Computed values

1. trigonal Ga6RhY2 [P-3, no. 147], neutral Rh(Ga) defect, pure-element reservoirs, 27-atom supercell: PET-MAD-S 1.6 (machine-learned potential) formation energy -0.36 eV